- vacuum-separated HfO₂ (1̄11) slab containing 2 cation layers and constructed from the monoclinic structure (space group P21/c), clean surface: r²SCAN+rVV10 (remark: not checked against measurements) mean bond length of O bound to 2 cations (at the surface) 1.97 Å, mean Bader charge of O bound to 2 cations (at the surface) -1.21 e, mean bond length of O bound to 3 cations (at the surface) 2.14 Å, mean Bader charge of O bound to 3 cations (at the surface) -1.33 e, mean bond length of O bound to 4 cations (at the surface) 2.19 Å, mean Bader charge of O bound to 4 cations (at the surface) -1.35 e
- nonpolar o-phase (Pbcn) ZrO₂ (100) film with 6 layers of metal ions and vacuum on both sides, indexed with a = 5.0 Å, b = 5.6 Å, c = 5.2 Å, clean slab biaxially strained by +1.5%: r²SCAN+rVV10 (remark: not checked against measurements; the Pbcn crystal isn't quite a minimum) mean bond length of O bound to 2 cations (at the surface) 1.97 Å, mean Bader charge of O bound to 2 cations (at the surface) -1.23 e
- unsupported (110) nanosheet of 4 cation layers taken from the Pbcn polymorph of TiO₂ (isostructural with α-PbO₂), Miller indices referred to a 4.5 × 5.5 × 4.9 Å cell, clean surface: r²SCAN+rVV10 (remark: not checked against measurements) mean bond length of O bound to 2 cations (at the surface) 1.83 Å, mean Bader charge of O bound to 2 cations (at the surface) -1.03 e, mean bond length of O bound to 3 cations (at the surface) 1.96 Å, mean Bader charge of O bound to 3 cations (at the surface) -1.21 e
- free-standing (010) slab of antipolar orthorhombic (Pbca) Hf₀.₅Zr₀.₅O₂ with 6 cation layers, Miller indices referred to a 10.0 × 5.2 × 5.1 Å cell, alternating Hf and Zr planes, under -3% biaxial strain, clean surfaces: r²SCAN+rVV10 (remark: not checked against measurements) mean bond length of O bound to 2 cations (at the surface) 1.99 Å, mean Bader charge of O bound to 2 cations (at the surface) -1.25 e, mean bond length of O bound to 3 cations (at the surface) 2.09 Å, mean Bader charge of O bound to 3 cations (at the surface) -1.32 e, mean bond length of O bound to 4 cations (at the surface) 2.18 Å, mean Bader charge of O bound to 4 cations (at the surface) -1.33 e